{"compound": "RuPt", "space_group": "P4/mmm, no. 123", "system": "under +3.38% shear between [001] and [100]", "method": "DFT-r2SCAN", "remark": "without LO-TO splitting", "ω_max(Γ) [cm-1]": 213}
{"compound": "CoPd7", "space_group": "Fm-3m", "method": "DFT-PBEsol", "remark": "without LO-TO splitting", "ω_max(Γ) [cm-1]": 249}
{"compound": "Ti3AlN2", "space_group": "P6_3/mmc, no. 194", "method": "DFT-PBEsol", "remark": "without LO-TO splitting", "ω_max(Γ) [cm-1]": 587}
{"compound": "ZrNi2Sn", "space_group": "P63/mmc", "method": "SevenNet-l3i5 (machine-learned potential)", "remark": "without LO-TO splitting", "ω_max(Γ) [cm-1]": 194}
{"compound": "TiCrNb16", "space_group": "C2/m, no. 12", "method": "MACE-MPA-0 (machine-learned potential)", "remark": "without LO-TO splitting", "ω_max(Γ) [cm-1]": 197}
{"compound": "La2Rh3Al", "space_group": "R-3m", "method": "DFT-HSE06", "remark": "without LO-TO splitting", "ω_max(Γ) [cm-1]": 324}
{"compound": "ZrGeSi2O8", "space_group": "Pm", "method": "MACE-MPA-0 (machine-learned potential)", "remark": "without LO-TO splitting", "ω_max(Γ) [cm-1]": 856}
{"compound": "C9H8BrNO", "space_group": "P-1, no. 2", "system": "P = 4 GPa", "method": "r2SCAN+D3(BJ)", "remark": "without LO-TO splitting", "ω_max(Γ) [cm-1]": 3249}
{"compound": "LiP3O8", "space_group": "C2/m, no. 12", "method": "DFT-PBEsol", "remark": "without LO-TO splitting", "ω_max(Γ) [cm-1]": 1278}
{"compound": "SrIn2As2", "space_group": "R-3m, no. 166", "method": "SevenNet-l3i5 (machine-learned potential)", "remark": "without LO-TO splitting", "ω_max(Γ) [cm-1]": 177}
{"compound": "V10Cr", "space_group": "C2/m", "method": "MACE-MPA-0 (machine-learned potential)", "remark": "without LO-TO splitting", "ω_max(Γ) [cm-1]": 269}
{"compound": "YbHg2P2", "space_group": "P-3m1", "method": "DFT-HSE06", "remark": "without LO-TO splitting", "ω_max(Γ) [cm-1]": 228}
{"compound": "MgNbVO6", "space_group": "Cm, no. 8", "method": "PET-OMat-S (machine-learned potential)", "remark": "without LO-TO splitting", "ω_max(Γ) [cm-1]": 875}
{"compound": "SrPd2Sn2", "space_group": "P4/nmm", "method": "DFT-PBEsol", "remark": "without LO-TO splitting", "ω_max(Γ) [cm-1]": 190}
{"compound": "BaAgAsS4", "space_group": "I-4", "method": "SevenNet-0 (machine-learned potential)", "remark": "without LO-TO splitting", "ω_max(Γ) [cm-1]": 373}
{"compound": "PbCrF4", "space_group": "C2/m, no. 12", "method": "DFT-PBEsol", "remark": "without LO-TO splitting", "ω_max(Γ) [cm-1]": 458}